Simulation summary

formula & space group & system & theory & result \\
\hline
monoclinic InSbTe2S & Cm & - & HSE06+D3(BJ) & formation energy per atom -0.31 eV per atom \\
FrCrN2 & Fd-3m & Mn substituting for Cr, 1 in 8 & HSE06 & mean density of states in a window of roughly ±0.4 eV centred on E_F 0.261 states/eV per atom \\